r2SCAN+U run on sodium nickel oxide NaNi2O4 in P2/m finished: formation energy from the elements = -1.1 eV per atom
DFT-r2SCAN run on strontium aluminum arsenide SrAl2As2 in P6_3/mmc finished: formation energy from the elements = -0.8 eV per atom
DFT-r2SCAN run on Ir6Sn5Bi in P-62m finished: formation energy from the elements = -0.2 eV per atom
DFT-r2SCAN run on DyHg7 intermetallic in I4/mmm finished: formation energy from the elements = -0.2 eV per atom